Formula; Case; Theory; Remark; Enthalpy at 298 K relative to the separated reactants [kJ/mol]
pre-reactive complex for the silylation reaction AlH(CH3)2 + Si2Cl6 → AlH(SiCl3)(CH3) + SiCl3CH3 in the gas phase; singlet; PBE0-D3(BJ)//ωB97X-D3(BJ); not checked against measurements; -33.4
product complex of the gas-phase silylation CoCp(CO)2 + SiH4 → Co(SiH3)(CO)2 + CpH; singlet; PBE0-D3(BJ)//ωB97X-D3(BJ); not checked against measurements; 3.5
an intermediate of the gas-phase ligand exchange TiCpCl3 + Al(CH3)3 → Ti(CH3)CpCl2 + Al(CH3)2Cl; singlet, with both the old and the new bonds; r2SCAN-D4//ωB97X-D3(BJ); not checked against measurements; -1.0
intermediate in the gas-phase ligand-exchange reaction ZrCl4 + AlI3 → ZrCl3I + AlClI2; singlet, with both the old and the new bonds; r2SCAN-D4//ωB97X-D3(BJ); not checked against measurements; -63.8